When tetragonal LaRh2Si2 (#139) is calculated with r2SCAN-L, the density of states within about 0.2 eV of the Fermi level is 0.534 states/eV per atom. We ran PET-MAD-S 1.6 (machine-learned potential) on K2TlAgH4 (Imm2) and found that its volume is 18.0 Å³ per atom. We ran PBEsol on neutral Va_Sc in orthorhombic LuScZrO5 (#36) (32-atom cell, from the pure elements) and found that its formation energy is 13.93 eV. We ran WC on a (11-20)-oriented rhombohedral In3Al2Sb5 surface (#160) (4.5 Å film) and found that its computed smallest direct gap is 1.431 eV. When a (0001)-oriented rhombohedral Y2Pt6P surface (#166) (17.0 Å film) is calculated with r2SCAN+SOC, the density of states within about 0.2 eV of the Fermi level is 0.311 states/eV per atom. We ran HSE06 on a (10-10)-oriented hexagonal Hf3Co2Zn3 surface (#189) (17.4 Å film) (remark: doubtful: it includes the strain energy of another functional's geometry) and found that its surface energy is 2.33 J/m². When hexagonal TiMo3N4 (#194) is calculated with HSE06, the density of states within about 0.4 eV of the Fermi level is 0.381 states/eV per atom. We ran TM on a (100)-oriented tetragonal LaAg2Sn2 surface (#139) (9.0 Å film) (remark: doubtful) and found that its density of states within about 0.2 eV of the Fermi level is 0.615 states/eV per atom. We ran r2SCAN on orthorhombic YAgHfS4 (#74) and found that its lattice constant a is 7.558 Å, its lattice constant b is 7.887 Å and its lattice constant c is 11.01 Å. When tetragonal WRhNi2 (#123) is calculated with WC, the computed band gap is 0.00 eV. When neutral Va_Mn in a sheet of MnS2 (36-atom cell) is calculated with LDA, the work function is 6.26 eV. We ran r2SCAN on Sb substituting for Au in NbAu2 (P6/mmm) (1 in 18) and found that its density of states within about 0.4 eV of the Fermi level is 0.588 states/eV per atom.